Crystal & Space group & Method & Remark & E$_{form}$ [eV atom⁻¹] \\
\hline
CuCoC$_{4}$N$_{4}$Se$_{4}$ & I-4, no. 82 & HSE06 hybrid DFT & doubtful: it includes the strain energy of another functional's geometry & 0.27 \\
intermetallic Co$_{5}$PdNi$_{2}$ & R3m, no. 160 & r2SCAN meta-GGA & - & 0.04 \\
titanium molybdenum tantalum silicide (TiMo$_{2}$TaSi$_{4}$) & Pmm2, no. 25 & r2SCAN meta-GGA & - & -0.29 \\
Mg$_{3}$SiO & Pm-3m, no. 221 & DFT-LDA & - & -1.16 \\
intermetallic RuAl$_{2}$ & Cmcm, no. 63 & HSE06 hybrid DFT & - & -0.79 \\
zirconium silver germanide (ZrAgGe) & I4/mmm, no. 139 & OFR2 & - & -0.52 \\
intermetallic LiNbRhIn & F-43m, no. 216 & rSCAN & - & -0.44 \\
Mg$_{3}$RuPd$_{2}$InGe$_{2}$ & Amm2, no. 38 & rev-vdW-DF2 & doubtful: it includes the strain energy of another functional's geometry & -0.42 \\